Computed values

Crystal & Space group & System & Theory & Remark & Result \\
\hline
SrZr4(PO4)6 & R-3 & Nb on Zr's site, site 6c at 0 0 0.36, in the growth that favours it most & r²SCAN with HSE06 band edges & - & formation energy in the +1 charge state with the Fermi level at the valence band maximum -3.64 eV; formation energy in the 0 charge state with the Fermi level at the valence band maximum 0.59 eV; formation energy in the -1 charge state with the Fermi level at the valence band maximum 5.85 eV; formation energy in the -2 charge state with the Fermi level at the valence band maximum 12.05 eV \\
Ca2Sb2O7 & No. 74 & W substituting for Sb (W_Sb), site 4b at 0 0 0.5, in the growth that favours it most & r²SCAN with HSE06 band edges & further charges may be stable & formation energy in the +1 charge state with the Fermi level at the valence band maximum -2.33 eV \\
CdZn4O5 & I-4m2 & interstitial Zn, in the growth that favours it most & r²SCAN with HSE06 band edges & further charges may be stable & formation energy in the +2 charge state with the Fermi level at the valence band maximum -1.66 eV; formation energy in the +1 charge state with the Fermi level at the valence band maximum 0.14 eV \\
Ruddlesden-Popper Ba2ZrO4 & - & Ba on the Zr site (Ba_Zr), in the growth that favours it most & r²SCAN with HSE06 band edges & further charges may be stable & formation energy in the 0 charge state with the Fermi level at the valence band maximum 3.58 eV; formation energy in the -2 charge state with the Fermi level at the valence band maximum 6.86 eV \\
Ca6HfO8 & No. 225 & Al substituting for Hf (Al_Hf), in the growth that favours it most & r²SCAN with HSE06 band edges & - & formation energy in the 0 charge state with the Fermi level at the valence band maximum 1.91 eV; formation energy in the -1 charge state with the Fermi level at the valence band maximum 3.39 eV \\
beta-BaZrF6 & - & La substituting for Ba (La_Ba), in the growth that favours it most & r²SCAN with HSE06 band edges & further charges may be stable & formation energy in the +1 charge state with the Fermi level at the valence band maximum -6.20 eV \\
Sr6ZrO8 & No. 225 & Nb substituting for Zr (Nb_Zr), in the growth that favours it most & r²SCAN with HSE06 band edges & further charges may be stable & formation energy in the +1 charge state with the Fermi level at the valence band maximum -3.92 eV; formation energy in the 0 charge state with the Fermi level at the valence band maximum 0.68 eV; formation energy in the -1 charge state with the Fermi level at the valence band maximum 5.74 eV; formation energy in the -2 charge state with the Fermi level at the valence band maximum 11.07 eV \\
HgCdO2 & No. 166 & F substituting for O (F_O), in equilibrium with the phases into which the crystal would decompose & r²SCAN with HSE06 band edges & further charges may be stable & formation energy in the +1 charge state with the Fermi level at the valence band maximum -0.49 eV \\
Mg6ZrO8 & No. 225 & Nb substituting for Zr (Nb_Zr), in the growth that favours it most & r²SCAN with HSE06 band edges & The perfect crystal gains by a distortion that a defect or a carrier set off in another calculation, so it is probably unstable at 0 K, and these numbers are for the undistorted form & formation energy in the +1 charge state with the Fermi level at the valence band maximum -4.52 eV; formation energy in the 0 charge state with the Fermi level at the valence band maximum -0.02 eV; formation energy in the -1 charge state with the Fermi level at the valence band maximum 5.52 eV; formation energy in the -2 charge state with the Fermi level at the valence band maximum 11.86 eV \\
LiNbO3-type ZnGeO3 & - & Cl substituting for O (Cl_O), in the growth that favours it most & r²SCAN with HSE06 band edges & further charges may be stable & formation energy in the +1 charge state with the Fermi level at the valence band maximum 0.13 eV \\
Ca3Al3NbSi2O14 & No. 150 & W substituting for Nb (W_Nb), in the growth that favours it most & r²SCAN with HSE06 band edges & - & formation energy in the +1 charge state with the Fermi level at the valence band maximum -3.29 eV; formation energy in the 0 charge state with the Fermi level at the valence band maximum 0.92 eV; formation energy in the -1 charge state with the Fermi level at the valence band maximum 5.93 eV \\
Sr2ZnPdO5 & Cmc21 & Co on Zn's site, in equilibrium with the phases into which the crystal would decompose & r²SCAN with HSE06 band edges & further charges may be stable & formation energy in the +3 charge state with the Fermi level at the valence band maximum -1.10 eV; formation energy in the +2 charge state with the Fermi level at the valence band maximum -0.80 eV \\